DFT results

DFT-r2SCAN run on tetragonal Hf₂Ga (312) surface in I4/mcm finished: WF = 4.00 eV
DFT-r2SCAN run on orthorhombic BaCrN₂ (010) surface in Cmce finished: WF = 2.03 eV
DFT-r2SCAN run on YNiGe2 in Cmcm, (001) surface, no spin finished: WF = 4.11 eV
DFT-r2SCAN run on RhPt in R-3m, (01-12) surface finished: WF = 5.48 eV
DFT-r2SCAN run on tetragonal Tc₅Si₃ (101) surface in I4/mcm finished: WF = 4.83 eV
DFT-r2SCAN run on orthorhombic TaNb₂Ru₃ (100) surface in Pmma finished: WF = 4.39 eV
RPBE run on hexagonal Pd₂BiTe (11-22) surface in P-6m2 finished: WF = 4.22 eV
DFT-r2SCAN run on tetragonal Zr₅Hg₂In (116) surface in I4/mmm finished: WF = 3.89 eV
r²SCAN+rVV10 run on tetragonal CaCo₂Si₂ (105) surface in I4/mmm, NSP calculation finished: WF = 3.33 eV
DFT-r2SCAN run on rhombohedral Ag₇In₆ (10-11) surface in R-3m finished: WF = 4.28 eV
DFT-PBEsol run on orthorhombic HfPtSi (101) surface in Pnma finished: WF = 3.97 eV
DFT-r2SCAN run on orthorhombic Hf₃Ni₂Si₃ (010) surface in Cmcm, NSP calculation finished: WF = 3.48 eV